Computed values

r2SCAN+rVV10 gives MoO2Cl2 adsorbed on Ge(100)-(2×1), with one H on each dimer atom (1.28 nm² cell) a shortest distance from the molecule's Mo to the surface's H of 2.60 Å.

r2SCAN+rVV10 gives MoCl5 adsorbed on Si0.5Ge0.5(100) terminated with OH on the Si atom and H on the Ge atom of every dimer, on alternate sides of the row (lateral cell area: 1.22 nm²) (remark: one random arrangement of the alloy) a shortest distance from the molecule's Mo to the surface's H of 1.96 Å, a shortest distance from the molecule's Cl to the surface's H of 2.18 Å and an elongation of the molecule's most stretched Mo-Cl bond on adsorption of 5 %.